Simulation summary

## AuAg4In(100) surface [#12], 8.7 Å thick layer
r2SCAN results
theoretical band gap: 0.0 eV

## In2SnMoO8(010) surface [#65], 10.4 Å thick layer
HSE12 results
theoretical band gap: 2.7 eV

## FeCu3Sb4Te4 [#6]
PBEsol+DMFT results
remark: not the ground state
theoretical band gap: 0.0 eV

## Cs2In2As2S, (110)-oriented film, film thickness ~12 Å, plane indexed on the ordered lattice
HSE06 results
theoretical band gap: 1.7 eV

## La2Ni2Sn(100) surface [#127], 11.2 Å thick layer
HSE12 results
theoretical band gap: 0.0 eV

## ZrAu3(100) surface [#59], 7.2 Å thick layer
mBEEF results
theoretical band gap: 0.0 eV

## Hf2CSb(11-20) surface [#166], 10.1 Å thick layer
HSE06 results
theoretical band gap: 0.0 eV

## CdSnSb2(110) surface [#122], 18.4 Å thick layer
r2SCAN+SOC results
theoretical band gap: 0.2 eV